DFT results

Formula & Space group & Case & Functional & Result \\
\hline
ZrTi2VSi4 & Pmm2 & at 8 GPa & DFT-LDA & electronic density of states near the Fermi level (within about 0.2 eV) 0.548 states/eV per atom \\
Sr2HfNbO6 & P4/mmm & - & GGA-PBE & electronic density of states near the Fermi level (within about 0.2 eV) 0.214 states/eV per atom \\
AgIn$_{2}$ & R3m & - & vdW-DF-cx & electronic density of states near the Fermi level (within about 0.2 eV) 0.395 states/eV per atom; average band velocity magnitude at E$_{F}$ 9.601 10⁵ m/s \\
LiFeP & P4/nmm & -3% uniaxial deformation along [001] & r²SCAN & electronic density of states near the Fermi level (within about 0.2 eV) 0.463 states/eV per atom; strain energy 3.991 meV atom⁻¹; uniaxial stress (tension positive) -3.382 GPa \\